Crystal & Space group & Theory & Result \\
\hline
BeLi4N2 & R-3m & DFT (r2SCAN) & mean Bader atomic volume of lithium 3.2 Å^3; mean Bader atomic volume of beryllium 2.5 Å^3; mean Bader atomic volume of nitrogen 24.8 Å^3 \\
GaRhNiLaP & P4/nmm & DFT (r2SCAN) & mean Bader atomic volume of lanthanum 19.6 Å^3; mean Bader atomic volume of nickel 15.0 Å^3; mean Bader atomic volume of rhodium 16.6 Å^3; mean Bader atomic volume of gallium 16.1 Å^3; mean Bader atomic volume of phosphorus 16.2 Å^3 \\
Ga5Co2Y & Immm & DFT (r2SCAN) & mean Bader atomic volume of yttrium 16.6 Å^3; mean Bader atomic volume of cobalt 14.9 Å^3; mean Bader atomic volume of gallium 16.3 Å^3 \\
Pd3V13 & Amm2 & DFT (r2SCAN) & mean Bader atomic volume of vanadium 12.4 Å^3; mean Bader atomic volume of palladium 18.8 Å^3 \\
CuPt2Sc & P4/mmm & DFT (r2SCAN) & mean Bader atomic volume of scandium 9.2 Å^3; mean Bader atomic volume of platinum 19.6 Å^3; mean Bader atomic volume of copper 11.8 Å^3 \\
LaAgW2O8 & P-1 & DFT (r2SCAN) & mean Bader atomic volume of silver 18.8 Å^3; mean Bader atomic volume of lanthanum 18.6 Å^3; mean Bader atomic volume of tungsten 9.3 Å^3; mean Bader atomic volume of oxygen 13.7 Å^3 \\
Rb4CdNp3O12 & Im-3m & r2SCAN+U & mean Bader atomic volume of rubidium 22.1 Å^3; mean Bader atomic volume of cadmium 15.1 Å^3; mean Bader atomic volume of neptunium 13.9 Å^3; mean Bader atomic volume of oxygen 14.3 Å^3 \\
CrK3S4 & Fmm2 & r2SCAN+rVV10 & mean Bader atomic volume of potassium 21.6 Å^3; mean Bader atomic volume of chromium 10.1 Å^3; mean Bader atomic volume of sulfur 34.9 Å^3 \\
Pt4Pd8Ca & I4/mmm & DFT (r2SCAN) & mean Bader atomic volume of calcium 13.3 Å^3; mean Bader atomic volume of palladium 16.5 Å^3; mean Bader atomic volume of platinum 17.4 Å^3 \\
GaCuRh2 & P4/mmm & DFT (r2SCAN) & mean Bader atomic volume of rhodium 15.6 Å^3; mean Bader atomic volume of copper 10.4 Å^3; mean Bader atomic volume of gallium 10.6 Å^3 \\
Tl6PuBr8 & P-31m & r2SCAN+U & mean Bader atomic volume of thallium 32.7 Å^3; mean Bader atomic volume of plutonium 23.7 Å^3; mean Bader atomic volume of bromine 37.4 Å^3 \\
Hf4N3 & C2/m & DFT (r2SCAN) & mean Bader atomic volume of hafnium 14.5 Å^3; mean Bader atomic volume of nitrogen 11.6 Å^3 \\